Simulation summary

## m-ZrO<sub>2</sub> (111) slab in vacuum (P21/c, 6 cation layers), clean surfaces, 1 substitutional La_Zr and 1 H interstitial in a 49 Å² lateral cell, dopants in the second cation layer
r2SCAN+rVV10 results
remark: not checked against measurements
mean change on doping in the bond vectors of cation layer 1 (counted from the face near the dopants): 0.39 Å
mean change on doping in the bond vectors of cation layer 2 (counted from the face near the dopants): 0.33 Å
mean change on doping in the bond vectors of cation layer 3 (counted from the face near the dopants): 0.08 Å
mean change on doping in the bond vectors of cation layer 4 (counted from the face near the dopants): 0.02 Å
mean change on doping in the bond vectors of cation layer 5 (counted from the face near the dopants): 0.01 Å
mean change on doping in the bond vectors of cation layer 6 (counted from the face near the dopants): 0.00 Å